Calculated properties

Task: estimate the PBEsol result for C1 N3 Nb4 Ru4 [P-1].
Answer: electronic density of states near the Fermi level (within about 0.4 eV) 0.653 states/eV per atom and total energy with respect to the I4mm-ordered phase -4.700 meV/atom

Q: What does r2SCAN give for Zr3In2S6 [C2/m] (-1.5% biaxial strain in the (010) plane)?
A: The electronic density of states near the Fermi level (within about 0.4 eV) is 0.375 states/eV per atom, the strain energy Es is 3.398 meV/atom and the half-trace of the in-plane stress tensor (compression negative) is -1.483 GPa.